Ti₂HgSn, film with its surfaces parallel to the (110) planes, approximately 7 Å in thickness, {101}-oriented with respect to the parent tetragonal axes; DFT (PBEsol); workfunction: 4.28 eV
(110)-oriented TiNb surface (I4₁/amd), d_slab = 9.1 Å; DFT (PBE); workfunction: 3.94 eV